DFT results

Task: estimate the r²SCAN-D4//ωB97X-D3(BJ) result for gaseous PI3 (name: phosphorus triiodide) (remark: this method's mean absolute error is over its lab check's limit).
Answer: VIE 8.70 eV

Q: What does PBE0-D3(BJ)//ωB97X-D3(BJ) give for gaseous Rh(SiH3)(CO)2 (name: dicarbonyl(silyl)rhodium) (remark: not checked against measurements)?
A: The VIE is 8.12 eV, the adiabatic ionization potential is 7.88 eV, the vertical electron affinity is 1.35 eV, the adiabatic EA is 1.67 eV and the anion vertical electron detachment energy (VEDE) is 1.90 eV.

Q: What does ωB97M-V//ωB97X-D3(BJ) give for gaseous Ni(N2) (name: (dinitrogen)nickel) (remark: not checked against measurements; unsure, as CCSD(T) disagrees)?
A: The VIE is 6.91 eV and the adiabatic ionization potential is 6.62 eV.

Task: estimate the CCSD(T)//ωB97X-D3(BJ) result for gaseous Zn(NCO) (name: (isocyanato)zinc) (remark: not checked against measurements).
Answer: VIE 9.15 eV, adiabatic ionization potential 8.87 eV, vertical electron affinity 2.02 eV, adiabatic EA 2.28 eV and anion vertical electron detachment energy (VEDE) 2.84 eV

Q: What does B2GP-PLYP-D3(BJ)//ωB97X-D3(BJ) give for gaseous GaMe (name: methylgallium)?
A: The VIE is 7.88 eV.

Q: What does CCSD(T)//ωB97X-D3(BJ) give for gaseous CuCl(SMe2) (name: chloro(dimethyl sulfide)copper) (remark: not checked against measurements)?
A: The VIE is 9.27 eV, the adiabatic ionization potential is 9.13 eV, the adiabatic electron affinity including structural rearrangement of the anion is 0.95 eV and the vertical detachment energy of the rearranged anion is 3.09 eV.

Task: estimate the r²SCAN-D4//ωB97X-D3(BJ) result for gaseous Mo(CO)2(PH3) (name: dicarbonyl(phosphine)molybdenum) (remark: not checked against measurements).
Answer: VIE 7.38 eV, vertical electron affinity 0.98 eV, adiabatic EA 1.06 eV and anion vertical electron detachment energy (VEDE) 1.06 eV

Q: What does PBE0-D3(BJ)//ωB97X-D3(BJ) give for gaseous RuOCl2 (name: dichlorooxoruthenium) (remark: not checked against measurements; a ground state's spin is unsure)?
A: The VIE is 9.83 eV, the adiabatic ionization potential is 9.75 eV, the vertical electron affinity is 2.67 eV and the adiabatic EA is 2.95 eV.